Simulation summary

| Formula | Symmetry | Theory | Hole effective mass mh* harmonically averaged over directions [m_0] |
|---|---|---|---|
| Hg₃PClI₂ | #6 | DFT-r2SCAN | 0.254 |